formula, space group, system, theory, result
Pt3S2Se4, P3m1, "neutral Pt vacancy (site 3 of 3), 36-atom cell, from the pure elements", rev-vdW-DF2, E_form 3.10 eV
MoWC, "P21212, #18", -, PBE, length of lattice vector a 4.747 angstrom; b 5.227 angstrom; unit-cell edge length c 6.087 angstrom; D_calc 12.83 g/cm^3; mean nearest-neighbor separation 2.106 angstrom; shortest interatomic distance 2.097 angstrom